Relaxed structures from a DFT study of these cases:
- MoCl5 adsorbed on 4H-SiC(0001), with one H on each top Si atom
- the reaction Si-H* + MoCl5 → Si-Cl* + MoHCl4 on 4H-SiC(0001), with one H on each top Si atom
- the reaction Si-H* + MoCl5 → Si-MoCl4* + HCl on 4H-SiC(0001), with one H on each top Si atom

They can include metastable forms and reference structures, such as a clean host or a free molecule. Learned potentials proposed many of the starting structures, and made any amorphous part.

A slab (C48Cl5H24MoSi48, net moment 1 μB), relaxed in r2SCAN+rVV10 with the first 36 atoms held:
126
Lattice="10.6518 0 0 -5.3259 9.2248 0 0 0 30" pbc="T T F"
H 0 0 6
H 5.326 0 6
H 2.663 1.537 6
H 7.989 1.537 6
H 0 3.075 6
H 5.326 3.075 6
H -2.663 4.612 6
H 2.663 4.612 6
H 0 6.15 6
H 5.326 6.15 6
H -2.663 7.687 6
H 2.663 7.687 6
C 0 0 7.098
C 5.326 0 7.098
C 2.663 1.537 7.098
C 7.989 1.537 7.098
C 0 3.075 7.098
C 5.326 3.075 7.098
C -2.663 4.612 7.098
C 2.663 4.612 7.098
C 0 6.15 7.098
C 5.326 6.15 7.098
C -2.663 7.687 7.098
C 2.663 7.687 7.098
Si 3.551 0 7.729
Si 8.876 0 7.729
Si 0.888 1.537 7.729
Si 6.214 1.537 7.729
Si -1.775 3.075 7.729
Si 3.551 3.075 7.729
Si 0.888 4.612 7.729
Si 6.214 4.612 7.729
Si -1.775 6.15 7.729
Si 3.551 6.15 7.729
Si -4.438 7.687 7.729
Si 0.888 7.687 7.729
C 3.551 0 9.617
C 8.877 0 9.617
C 0.888 1.537 9.617
C 6.214 1.537 9.617
C -1.775 3.075 9.617
C 3.551 3.075 9.617
C 0.888 4.612 9.617
C 6.213 4.612 9.617
C -1.775 6.15 9.617
C 3.551 6.15 9.617
C -4.438 7.687 9.617
C 0.888 7.687 9.617
Si 0 0 10.246
Si 5.326 0 10.246
Si 2.663 1.537 10.246
Si 7.989 1.537 10.246
Si 0 3.074 10.246
Si 5.326 3.075 10.246
Si -2.663 4.612 10.245
Si 2.663 4.612 10.246
Si 0 6.15 10.245
Si 5.326 6.15 10.246
Si -2.663 7.687 10.246
Si 2.663 7.687 10.246
C 0 0 12.13
C 5.326 0 12.13
C 2.663 1.537 12.13
C 7.989 1.537 12.13
C 0 3.074 12.129
C 5.326 3.075 12.13
C -2.663 4.612 12.128
C 2.663 4.612 12.129
C 0 6.15 12.129
C 5.326 6.15 12.13
C -2.663 7.687 12.129
C 2.663 7.687 12.13
Si 1.775 0 12.765
Si 7.102 0 12.765
Si -0.887 1.537 12.765
Si 4.439 1.537 12.765
Si 1.776 3.075 12.764
Si 7.101 3.074 12.764
Si -0.887 4.612 12.761
Si 4.438 4.612 12.765
Si -3.551 6.15 12.763
Si 1.776 6.15 12.764
Si -0.888 7.687 12.763
Si 4.438 7.687 12.765
C 1.775 0 14.657
C 7.102 0 14.657
C -0.887 1.537 14.657
C 4.439 1.538 14.658
C 1.776 3.074 14.657
C 7.102 3.075 14.656
C -0.887 4.611 14.651
C 4.438 4.612 14.657
C 1.776 6.149 14.656
C -3.55 6.15 14.654
C -0.888 7.688 14.655
C 4.438 7.687 14.658
Si 0 0 15.275
Si 5.326 0 15.274
Si 2.663 1.537 15.275
Si 7.989 1.537 15.274
Si 0 3.075 15.273
Si 5.327 3.075 15.275
Si -2.661 4.613 15.266
Si 2.663 4.612 15.274
Si -0.001 6.149 15.266
Si 5.326 6.149 15.273
Si -2.663 7.687 15.273
Si 2.662 7.687 15.275
H 0.001 -0.001 16.766
H 5.327 0 16.764
H 2.662 1.537 16.766
H 7.988 1.537 16.764
H -0.002 3.079 16.764
H 5.331 3.077 16.766
H -2.657 4.615 16.756
H 2.663 4.612 16.764
H -0.004 6.145 16.756
H 5.327 6.149 16.764
H -2.662 7.685 16.764
H 2.659 7.685 16.766
Cl -1.888 3.29 19.398
Cl 0.777 4.85 19.432
Cl 7.192 5.95 19.383
Cl -0.794 7.509 19.367
Mo -1.348 5.407 20.049
Cl -1.365 5.427 22.236

A slab (C48Cl5H24MoSi48, net moment 1 μB), relaxed in r2SCAN+rVV10 with the first 36 atoms held:
126
Lattice="10.6518 0 0 -5.3259 9.2248 0 0 0 30" pbc="T T F"
H 0 0 6
H 5.326 0 6
H 2.663 1.537 6
H 7.989 1.537 6
H 0 3.075 6
H 5.326 3.075 6
H -2.663 4.612 6
H 2.663 4.612 6
H 0 6.15 6
H 5.326 6.15 6
H -2.663 7.687 6
H 2.663 7.687 6
C 0 0 7.098
C 5.326 0 7.098
C 2.663 1.537 7.098
C 7.989 1.537 7.098
C 0 3.075 7.098
C 5.326 3.075 7.098
C -2.663 4.612 7.098
C 2.663 4.612 7.098
C 0 6.15 7.098
C 5.326 6.15 7.098
C -2.663 7.687 7.098
C 2.663 7.687 7.098
Si 3.551 0 7.729
Si 8.876 0 7.729
Si 0.888 1.537 7.729
Si 6.214 1.537 7.729
Si -1.775 3.075 7.729
Si 3.551 3.075 7.729
Si 0.888 4.612 7.729
Si 6.214 4.612 7.729
Si -1.775 6.15 7.729
Si 3.551 6.15 7.729
Si -4.438 7.687 7.729
Si 0.888 7.687 7.729
C 3.551 0 9.617
C 8.877 0 9.617
C 0.888 1.537 9.617
C 6.214 1.537 9.617
C -1.775 3.075 9.617
C 3.551 3.075 9.617
C 0.888 4.612 9.617
C 6.214 4.612 9.617
C -1.775 6.149 9.617
C 3.551 6.15 9.617
C -4.438 7.687 9.617
C 0.888 7.687 9.617
Si 0 0 10.245
Si 5.326 0 10.246
Si 2.664 1.538 10.246
Si 7.989 1.537 10.246
Si 0.001 3.075 10.246
Si 5.326 3.075 10.246
Si -2.662 4.612 10.246
Si 2.663 4.612 10.246
Si 0 6.149 10.246
Si 5.326 6.149 10.245
Si -2.662 7.687 10.246
Si 2.663 7.687 10.246
C 0.001 0 12.128
C 5.326 0 12.13
C 2.664 1.538 12.129
C 7.989 1.537 12.129
C 0.001 3.075 12.13
C 5.327 3.074 12.13
C -2.662 4.612 12.129
C 2.663 4.612 12.129
C 0 6.149 12.13
C 5.326 6.149 12.128
C -2.662 7.687 12.128
C 2.662 7.687 12.128
Si 1.776 0 12.762
Si 7.101 0 12.764
Si -0.887 1.537 12.763
Si 4.439 1.537 12.765
Si 1.776 3.075 12.765
Si 7.102 3.075 12.765
Si -0.887 4.612 12.765
Si 4.438 4.612 12.764
Si -3.549 6.149 12.763
Si 1.776 6.149 12.765
Si -0.887 7.687 12.765
Si 4.438 7.687 12.76
C 4.438 7.687 14.65
C 1.777 -0.001 14.654
C 7.101 0 14.657
C -0.887 1.537 14.655
C 4.439 1.538 14.658
C 1.776 3.075 14.658
C 7.102 3.075 14.658
C -0.887 4.612 14.658
C 4.438 4.612 14.656
C -3.549 6.149 14.654
C 1.776 6.15 14.657
C -0.887 7.687 14.657
Si 5.326 0 15.275
Si 2.663 1.537 15.274
Si 7.99 1.536 15.274
Si 0.001 3.074 15.275
Si 5.326 3.075 15.276
Si -2.663 4.613 15.275
Si 2.664 4.613 15.275
Si 0.001 6.15 15.275
Si 5.327 6.151 15.265
Si -2.663 7.687 15.272
Si 2.664 7.687 15.272
Si -5.325 9.223 15.265
H 5.326 0 16.766
H 2.66 1.533 16.765
H 7.993 1.534 16.765
H -0.001 3.068 16.766
H 5.325 3.08 16.768
H -2.663 4.614 16.766
H 2.664 4.612 16.766
H 0 6.151 16.767
H 5.326 6.156 16.753
H -2.664 7.685 16.762
H 2.669 7.689 16.763
H 5.326 9.219 16.753
Cl 6.873 6.075 19.349
Cl -3.721 9.163 19.345
Cl 9.169 0.011 19.416
Cl 3.783 6.148 19.362
Mo 5.366 7.649 20.021
Cl 5.395 7.63 22.207

A slab (C48Cl5H24MoSi48, net moment 1 μB), relaxed in r2SCAN+rVV10 with the first 36 atoms held:
126
Lattice="10.6518 0 0 -5.3259 9.2248 0 0 0 30" pbc="T T F"
H 0 0 6
H 5.326 0 6
H 2.663 1.537 6
H 7.989 1.537 6
H 0 3.075 6
H 5.326 3.075 6
H -2.663 4.612 6
H 2.663 4.612 6
H 0 6.15 6
H 5.326 6.15 6
H -2.663 7.687 6
H 2.663 7.687 6
C 0 0 7.098
C 5.326 0 7.098
C 2.663 1.537 7.098
C 7.989 1.537 7.098
C 0 3.075 7.098
C 5.326 3.075 7.098
C -2.663 4.612 7.098
C 2.663 4.612 7.098
C 0 6.15 7.098
C 5.326 6.15 7.098
C -2.663 7.687 7.098
C 2.663 7.687 7.098
Si 3.551 0 7.729
Si 8.876 0 7.729
Si 0.888 1.537 7.729
Si 6.214 1.537 7.729
Si -1.775 3.075 7.729
Si 3.551 3.075 7.729
Si 0.888 4.612 7.729
Si 6.214 4.612 7.729
Si -1.775 6.15 7.729
Si 3.551 6.15 7.729
Si -4.438 7.687 7.729
Si 0.888 7.687 7.729
C 3.551 0 9.617
C 8.877 0 9.617
C 0.888 1.537 9.617
C 6.214 1.537 9.617
C -1.775 3.075 9.617
C 3.551 3.075 9.617
C 0.888 4.612 9.617
C 6.214 4.612 9.617
C -1.775 6.15 9.617
C 3.551 6.15 9.617
C -4.438 7.687 9.617
C 0.888 7.687 9.617
Si 0 0 10.246
Si 5.326 0 10.246
Si 2.663 1.537 10.246
Si 7.989 1.537 10.246
Si 0 3.075 10.246
Si 5.326 3.075 10.246
Si -2.663 4.612 10.246
Si 2.663 4.612 10.246
Si 0 6.15 10.246
Si 5.326 6.15 10.246
Si -2.663 7.687 10.246
Si 2.663 7.687 10.246
C 0 0 12.129
C 5.327 0 12.129
C 2.663 1.537 12.129
C 7.989 1.537 12.129
C 0 3.075 12.129
C 5.326 3.075 12.129
C -2.663 4.612 12.129
C 2.663 4.612 12.129
C 0.001 6.15 12.129
C 5.326 6.15 12.129
C -2.663 7.687 12.129
C 2.663 7.687 12.13
Si 1.775 0 12.763
Si 7.102 0 12.765
Si -0.888 1.538 12.764
Si 4.438 1.537 12.763
Si 1.775 3.075 12.765
Si 7.101 3.075 12.763
Si -0.887 4.613 12.764
Si 4.438 4.612 12.763
Si -3.55 6.15 12.764
Si 1.776 6.15 12.764
Si -0.887 7.687 12.764
Si 4.438 7.687 12.764
C 1.775 0 14.656
C 7.102 0 14.658
C -0.888 1.539 14.656
C 4.437 1.536 14.655
C 1.775 3.075 14.657
C 7.101 3.074 14.655
C -0.887 4.613 14.655
C 4.438 4.612 14.656
C -3.55 6.15 14.656
C 1.776 6.15 14.656
C -0.887 7.687 14.656
C 4.439 7.687 14.657
Si 0 0.001 15.269
Si 5.326 0 15.274
Si 2.663 1.537 15.273
Si 7.989 1.538 15.274
Si 0 3.076 15.274
Si 5.325 3.073 15.269
Si -2.662 4.612 15.273
Si 2.663 4.612 15.274
Si 0.001 6.15 15.274
Si 5.327 6.149 15.271
Si -2.662 7.687 15.272
Si 2.663 7.687 15.275
H -0.004 0.007 16.76
H 5.324 0.002 16.765
H 2.663 1.535 16.764
H 7.989 1.541 16.765
H -0.003 3.079 16.764
H 5.321 3.067 16.759
H -2.661 4.608 16.762
H 2.665 4.612 16.764
H 0.005 6.15 16.763
H 5.324 6.147 16.762
H -2.66 7.688 16.762
H 2.666 7.686 16.766
Cl 6.268 4.23 19.303
Cl -1.799 6.11 19.272
Cl -4.383 7.995 19.257
Mo 6.809 6.127 20.352
Cl 4.738 6.137 21.368
Cl -2.828 6.111 22.333

A slab (C48Cl5H24MoSi48, net moment 1 μB), relaxed in r2SCAN+rVV10 with the first 36 atoms held:
126
Lattice="10.6518 0 0 -5.3259 9.2248 0 0 0 30" pbc="T T F"
H 0 0 6
H 5.326 0 6
H 2.663 1.537 6
H 7.989 1.537 6
H 0 3.075 6
H 5.326 3.075 6
H -2.663 4.612 6
H 2.663 4.612 6
H 0 6.15 6
H 5.326 6.15 6
H -2.663 7.687 6
H 2.663 7.687 6
C 0 0 7.098
C 5.326 0 7.098
C 2.663 1.537 7.098
C 7.989 1.537 7.098
C 0 3.075 7.098
C 5.326 3.075 7.098
C -2.663 4.612 7.098
C 2.663 4.612 7.098
C 0 6.15 7.098
C 5.326 6.15 7.098
C -2.663 7.687 7.098
C 2.663 7.687 7.098
Si 3.551 0 7.729
Si 8.876 0 7.729
Si 0.888 1.537 7.729
Si 6.214 1.537 7.729
Si -1.775 3.075 7.729
Si 3.551 3.075 7.729
Si 0.888 4.612 7.729
Si 6.214 4.612 7.729
Si -1.775 6.15 7.729
Si 3.551 6.15 7.729
Si -4.438 7.687 7.729
Si 0.888 7.687 7.729
C 3.551 0 9.617
C 8.876 0 9.617
C 0.888 1.537 9.617
C 6.214 1.537 9.617
C -1.775 3.075 9.617
C 3.551 3.075 9.617
C 0.888 4.612 9.617
C 6.214 4.612 9.617
C -1.775 6.149 9.617
C 3.551 6.15 9.617
C -4.438 7.687 9.617
C 0.888 7.687 9.617
Si 0 0 10.245
Si 5.326 0 10.246
Si 2.663 1.537 10.245
Si 7.989 1.537 10.247
Si 0 3.074 10.246
Si 5.326 3.075 10.246
Si -2.663 4.612 10.246
Si 2.663 4.612 10.246
Si 0 6.149 10.246
Si 5.326 6.149 10.246
Si -2.663 7.687 10.245
Si 2.663 7.687 10.246
C -0.001 0 12.129
C 5.327 0 12.129
C 2.663 1.537 12.129
C 7.989 1.537 12.131
C 0 3.075 12.13
C 5.326 3.075 12.13
C -2.663 4.612 12.13
C 2.663 4.612 12.129
C 0 6.149 12.129
C 5.326 6.149 12.129
C -2.663 7.686 12.128
C 2.663 7.687 12.129
Si 7.102 0 12.765
Si -0.887 1.537 12.764
Si 4.438 1.537 12.765
Si 1.776 3.075 12.763
Si 7.102 3.074 12.766
Si -0.888 4.612 12.764
Si 4.438 4.612 12.765
Si -3.55 6.149 12.764
Si 1.775 6.15 12.763
Si -0.888 7.687 12.764
Si 4.438 7.686 12.763
Si -3.551 9.223 12.762
C 7.102 0 14.658
C -0.887 1.537 14.658
C 4.438 1.537 14.657
C 1.776 3.075 14.655
C 7.101 3.075 14.659
C -0.887 4.611 14.657
C 4.438 4.612 14.658
C -3.55 6.15 14.656
C 1.775 6.151 14.654
C -0.888 7.688 14.655
C 4.438 7.686 14.655
C -3.551 9.223 14.653
Si 5.326 0 15.274
Si 2.661 1.535 15.272
Si 7.989 1.538 15.277
Si 0.003 3.074 15.268
Si 5.325 3.074 15.275
Si -2.663 4.614 15.275
Si 2.662 4.614 15.273
Si 5.326 6.149 15.274
Si 0 6.151 15.272
Si -2.663 7.688 15.273
Si 2.663 7.687 15.274
Si 5.326 9.222 15.271
H 5.325 -0.001 16.765
H 2.656 1.527 16.761
H 7.992 1.537 16.767
H 0.012 3.074 16.762
H 5.323 3.074 16.767
H -2.662 4.618 16.764
H 2.657 4.619 16.763
H -0.003 6.152 16.76
H 5.327 6.15 16.764
H -2.663 7.69 16.764
H 2.663 7.684 16.765
H 5.327 9.219 16.76
Cl 2.565 3.016 19.377
Cl -1.734 3.303 19.389
Cl 0.569 5.37 19.535
Cl 0.271 0.951 19.565
Mo 0.418 3.165 20.111
Cl 0.43 3.175 22.298

A slab (C48Cl5H24MoSi48, net moment 1 μB), relaxed in r2SCAN+rVV10 with the first 36 atoms held:
126
Lattice="10.6518 0 0 -5.3259 9.2248 0 0 0 30" pbc="T T F"
H 0 0 6
H 5.326 0 6
H 2.663 1.537 6
H 7.989 1.537 6
H 0 3.075 6
H 5.326 3.075 6
H -2.663 4.612 6
H 2.663 4.612 6
H 0 6.15 6
H 5.326 6.15 6
H -2.663 7.687 6
H 2.663 7.687 6
C 0 0 7.098
C 5.326 0 7.098
C 2.663 1.537 7.098
C 7.989 1.537 7.098
C 0 3.075 7.098
C 5.326 3.075 7.098
C -2.663 4.612 7.098
C 2.663 4.612 7.098
C 0 6.15 7.098
C 5.326 6.15 7.098
C -2.663 7.687 7.098
C 2.663 7.687 7.098
Si 3.551 0 7.729
Si 8.876 0 7.729
Si 0.888 1.537 7.729
Si 6.214 1.537 7.729
Si -1.775 3.075 7.729
Si 3.551 3.075 7.729
Si 0.888 4.612 7.729
Si 6.214 4.612 7.729
Si -1.775 6.15 7.729
Si 3.551 6.15 7.729
Si -4.438 7.687 7.729
Si 0.888 7.687 7.729
C 3.551 0 9.617
C 8.877 0 9.617
C 0.888 1.537 9.617
C 6.214 1.537 9.617
C -1.775 3.075 9.617
C 3.551 3.075 9.617
C 0.888 4.612 9.617
C 6.214 4.612 9.617
C -1.775 6.15 9.617
C 3.551 6.15 9.617
C -4.438 7.687 9.617
C 0.888 7.687 9.617
Si 0 0 10.246
Si 5.326 0 10.246
Si 2.663 1.537 10.246
Si 7.989 1.537 10.246
Si 0 3.075 10.246
Si 5.326 3.075 10.246
Si -2.663 4.612 10.246
Si 2.663 4.612 10.246
Si 0 6.15 10.246
Si 5.326 6.15 10.246
Si -2.663 7.687 10.246
Si 2.663 7.687 10.246
C 0 0 12.129
C 5.326 0 12.129
C 2.663 1.537 12.129
C 7.989 1.537 12.13
C 0 3.075 12.13
C 5.326 3.075 12.129
C -2.663 4.612 12.129
C 2.664 4.612 12.129
C 0 6.15 12.129
C 5.326 6.149 12.13
C -2.663 7.687 12.129
C 2.663 7.687 12.129
Si 1.776 0 12.764
Si 7.102 -0.001 12.764
Si -0.887 1.537 12.764
Si 4.439 1.538 12.763
Si 1.776 3.075 12.764
Si 7.101 3.075 12.764
Si -0.887 4.612 12.764
Si 4.439 4.612 12.764
Si -3.55 6.15 12.765
Si 1.776 6.149 12.763
Si -0.888 7.687 12.763
Si 4.439 7.687 12.764
C 1.776 0 14.655
C 7.101 -0.001 14.656
C -0.887 1.538 14.657
C 4.438 1.538 14.655
C 1.776 3.075 14.656
C 7.102 3.075 14.656
C -0.887 4.613 14.656
C 4.439 4.612 14.657
C -3.55 6.149 14.657
C 1.776 6.149 14.655
C -0.888 7.687 14.655
C 4.439 7.687 14.656
Si 0.001 -0.001 15.274
Si 5.325 0 15.269
Si 2.663 1.537 15.273
Si 7.988 1.537 15.271
Si 0.001 3.076 15.27
Si 5.326 3.074 15.274
Si -2.662 4.612 15.274
Si 2.664 4.612 15.274
Si 5.327 6.149 15.274
Si 0.001 6.15 15.273
Si -2.663 7.687 15.274
Si 2.664 7.686 15.272
H 0.005 0 16.763
H 5.319 0.001 16.759
H 2.662 1.537 16.764
H 7.984 1.536 16.762
H 0.004 3.083 16.76
H 5.328 3.071 16.765
H -2.66 4.61 16.765
H 2.663 4.613 16.764
H 5.329 6.145 16.763
H 0.002 6.152 16.764
H -2.661 7.689 16.765
H 2.664 7.682 16.762
Cl -0.781 1.701 19.268
Cl 4.438 7.735 19.258
Cl 1.424 8.797 19.281
Mo 8.614 0.196 20.34
Cl 7.45 1.916 21.345
Cl 3.896 8.613 22.322

A slab (C48Cl5H24MoSi48, net moment 1 μB), relaxed in r2SCAN+rVV10 with the first 36 atoms held:
126
Lattice="10.6518 0 0 -5.3259 9.2248 0 0 0 30" pbc="T T F"
H 0 0 6
H 5.326 0 6
H 2.663 1.537 6
H 7.989 1.537 6
H 0 3.075 6
H 5.326 3.075 6
H -2.663 4.612 6
H 2.663 4.612 6
H 0 6.15 6
H 5.326 6.15 6
H -2.663 7.687 6
H 2.663 7.687 6
C 0 0 7.098
C 5.326 0 7.098
C 2.663 1.537 7.098
C 7.989 1.537 7.098
C 0 3.075 7.098
C 5.326 3.075 7.098
C -2.663 4.612 7.098
C 2.663 4.612 7.098
C 0 6.15 7.098
C 5.326 6.15 7.098
C -2.663 7.687 7.098
C 2.663 7.687 7.098
Si 3.551 0 7.729
Si 8.876 0 7.729
Si 0.888 1.537 7.729
Si 6.214 1.537 7.729
Si -1.775 3.075 7.729
Si 3.551 3.075 7.729
Si 0.888 4.612 7.729
Si 6.214 4.612 7.729
Si -1.775 6.15 7.729
Si 3.551 6.15 7.729
Si -4.438 7.687 7.729
Si 0.888 7.687 7.729
C 3.551 0 9.617
C 8.877 0 9.617
C 0.888 1.537 9.617
C 6.214 1.537 9.617
C -1.775 3.075 9.617
C 3.551 3.075 9.617
C 0.888 4.612 9.617
C 6.214 4.612 9.617
C -1.775 6.15 9.617
C 3.551 6.15 9.617
C -4.438 7.687 9.617
C 0.888 7.687 9.617
Si 0 0 10.246
Si 5.326 0 10.246
Si 2.663 1.537 10.246
Si 7.989 1.537 10.246
Si 0 3.075 10.246
Si 5.326 3.075 10.246
Si -2.663 4.612 10.246
Si 2.663 4.612 10.246
Si 0.001 6.15 10.246
Si 5.326 6.15 10.246
Si -2.663 7.687 10.246
Si 2.663 7.687 10.246
C 0.001 0 12.13
C 5.326 0 12.129
C 2.664 1.537 12.129
C 7.989 1.537 12.13
C 0.001 3.075 12.129
C 5.326 3.075 12.129
C -2.662 4.612 12.129
C 2.664 4.612 12.13
C 0.001 6.149 12.129
C 5.326 6.149 12.129
C -2.662 7.687 12.129
C 2.664 7.687 12.129
Si 1.776 0 12.764
Si 7.102 -0.001 12.764
Si -0.887 1.537 12.764
Si 4.439 1.537 12.764
Si 1.776 3.075 12.764
Si 7.101 3.075 12.764
Si -0.887 4.612 12.764
Si 4.439 4.612 12.765
Si -3.55 6.149 12.763
Si 1.776 6.15 12.764
Si -0.887 7.687 12.763
Si 4.439 7.687 12.764
C 1.776 -0.001 14.657
C 7.101 -0.001 14.656
C -0.887 1.537 14.657
C 4.439 1.537 14.655
C 1.776 3.075 14.656
C 7.101 3.075 14.655
C -0.887 4.612 14.655
C 4.439 4.612 14.657
C -3.55 6.149 14.655
C 1.776 6.15 14.657
C -0.886 7.687 14.655
C 4.439 7.687 14.657
Si 0.001 -0.001 15.272
Si 5.326 0 15.273
Si 2.664 1.538 15.273
Si 7.988 1.537 15.27
Si 0.001 3.076 15.273
Si 5.326 3.075 15.274
Si -2.662 4.612 15.273
Si 2.664 4.612 15.275
Si 0.001 6.149 15.274
Si 5.327 6.149 15.274
Si -2.661 7.685 15.269
Si 2.664 7.687 15.274
H 5.323 -0.001 16.764
H 2.668 1.539 16.762
H 7.98 1.536 16.76
H 0.001 3.079 16.763
H 5.326 3.073 16.765
H -2.661 4.61 16.764
H 2.666 4.615 16.764
H 0 6.149 16.764
H 5.329 6.152 16.765
H -2.658 7.678 16.759
H 2.665 7.69 16.765
H -5.325 9.222 16.763
Cl 9.509 1.742 19.27
Cl 1.781 3.023 19.272
Cl -3.188 9.077 19.267
Mo 0.757 1.246 20.337
Cl 5.04 8.655 21.306
Cl 1.253 2.095 22.331

A slab (C48Cl4H23MoSi48, net moment 1 μB), relaxed in r2SCAN+rVV10 with the first 36 atoms held:
124
Lattice="10.6518 0 0 -5.3259 9.2248 0 0 0 30" pbc="T T F"
H 0 0 6
H 5.326 0 6
H 2.663 1.537 6
H 7.989 1.537 6
H 0 3.075 6
H 5.326 3.075 6
H -2.663 4.612 6
H 2.663 4.612 6
H 0 6.15 6
H 5.326 6.15 6
H -2.663 7.687 6
H 2.663 7.687 6
C 0 0 7.098
C 5.326 0 7.098
C 2.663 1.537 7.098
C 7.989 1.537 7.098
C 0 3.075 7.098
C 5.326 3.075 7.098
C -2.663 4.612 7.098
C 2.663 4.612 7.098
C 0 6.15 7.098
C 5.326 6.15 7.098
C -2.663 7.687 7.098
C 2.663 7.687 7.098
Si 3.551 0 7.729
Si 8.877 0 7.729
Si 0.888 1.537 7.729
Si 6.214 1.537 7.729
Si -1.775 3.075 7.729
Si 3.551 3.075 7.729
Si 0.888 4.612 7.729
Si 6.213 4.612 7.729
Si -1.775 6.15 7.729
Si 3.551 6.15 7.729
Si -4.438 7.687 7.729
Si 0.888 7.687 7.729
C 8.874 0.003 9.615
C 0.885 1.541 9.614
C 6.213 1.538 9.615
C -1.776 3.077 9.62
C 3.555 3.075 9.617
C 0.89 4.612 9.617
C 6.217 4.612 9.621
C -1.776 6.147 9.62
C 3.555 6.15 9.617
C 0.885 7.683 9.614
C 6.213 7.686 9.615
C -1.778 9.222 9.615
Si -0.001 0.002 10.237
Si 2.662 1.538 10.238
Si 7.985 1.541 10.247
Si -0.002 3.08 10.25
Si 2.667 4.612 10.245
Si -0.001 6.145 10.25
Si -2.666 7.683 10.247
Si 2.662 7.687 10.238
Si -0.001 9.223 10.237
Si 5.33 3.076 10.251
Si -2.661 4.612 10.257
Si 5.33 6.148 10.251
C -0.001 0.002 12.111
C 2.661 1.538 12.114
C 7.984 1.543 12.132
C -0.003 3.081 12.138
C 5.332 3.077 12.14
C 2.669 4.612 12.126
C -0.003 6.143 12.138
C 5.332 6.148 12.14
C -2.668 7.681 12.132
C 2.661 7.687 12.114
C -0.001 9.223 12.111
C -2.66 4.612 12.153
Si 1.772 0.002 12.749
Si 4.435 1.532 12.745
Si 4.435 7.693 12.745
Si 1.772 9.222 12.749
Si 9.763 1.535 12.751
Si 1.779 3.076 12.756
Si 7.107 3.082 12.791
Si -0.893 4.612 12.802
Si 4.439 4.612 12.776
Si -3.545 6.143 12.791
Si 1.779 6.149 12.756
Si -0.889 7.69 12.751
C 1.768 0.006 14.635
C 4.43 1.524 14.618
C 9.761 1.53 14.628
C 1.784 3.075 14.639
C 1.784 6.15 14.639
C -0.891 7.694 14.628
C 4.43 7.7 14.618
C 1.768 9.218 14.635
C 7.105 3.077 14.715
C -0.888 4.612 14.738
C 4.442 4.612 14.678
C -3.546 6.148 14.715
Si 5.321 0.001 15.251
Si 2.665 1.536 15.253
Si 7.996 1.511 15.261
Si 0.018 3.04 15.27
Si 5.304 3.044 15.271
Si 2.657 4.612 15.276
Si 0.017 6.185 15.27
Si 5.304 6.18 15.271
Si -2.656 7.714 15.261
Si 2.665 7.689 15.253
Si 5.321 9.224 15.251
Si 7.984 4.612 15.404
H 5.315 0.008 16.741
H 8.023 1.445 16.742
H 2.677 1.533 16.743
H 0.071 2.892 16.738
H 5.245 2.908 16.739
H 0.071 6.333 16.738
H 5.245 6.317 16.739
H 2.677 7.691 16.743
H -2.629 7.78 16.742
H 5.315 9.216 16.741
H 2.63 4.612 16.766
Mo 7.914 4.614 18.299
Cl -0.45 4.611 18.513
Cl 5.624 4.612 18.532
Cl 7.914 2.563 19.19
Cl -2.737 6.663 19.193
